Q: What does DFT-r2SCAN give for Li transport along the coincidence interface of Rh(111) with α-Al2O3(0001), Al-terminated (matched at 3:1 surface cells, rotated by 30°, Al2O3 strained by -2.2% and -2.2%) (remark: this method missed its lab check; an idealized interface; the cell's two interfaces act on each other across the thin layer)?
A: The activation energy for migration of the Li–vacancy pair on Rh sites along [-101] is 1.61 eV, the activation energy for migration of the Li–vacancy pair on Rh sites along [1-21] is 1.61 eV, the E_m^[-101] (Li interstitial/interstitialcy) is 1.16 eV and the E_m^[1-21] (Li interstitial/interstitialcy) is 1.16 eV.